{"compound": "diamond cubic Si", "space_group": "Fd-3m", "system": "As on Si's site next to Pt on Si's site, charge -1, spin 1, about C3v symmetry, nucleus: Si with 4 Si at 2.36 to 2.37 Å, 3.8 Å from the atom with the most spin, mean of 6 alike", "method": "PBEsol on HSE06 geometries", "remark": "the ground state is unsure; sensitive to the k-mesh; rough, as it's sensitive to the k-mesh; the isotropic part lacks core polarization", "isotropic hyperfine interaction with the ²⁹Si nucleus [MHz]": -9.81, "²⁹Si anisotropic hyperfine parameter b (with A∥ = a + 2b) [MHz]": -0.99}